DFT results

Compound & Symmetry & System & Functional & Calculated energy band gap [eV] \\
\hline
Cd3In2GeO8 & Cm & -3% uniaxial strain along [100] & LDA & 0.33 \\
Mg2GeBr6 & - & sheet, on the lattice of Mg2SnBr6 & HSE06@PBE & 3.98 \\
GeSi5 & Pmma & - & HSE06@PBE & 1.14 \\
Fe2PtNi & Pmmm & constrained to the Ru2PtNi lattice & r2SCAN & 0.00 \\